At the GGA-PBE level, La₃Si₂(100) (P4/mbm) shows a work function of 2.46 eV.
According to r²SCAN, K₂TaSbO₆ (Fm3̄m) has an energy of formation of -2.35 eV per atom.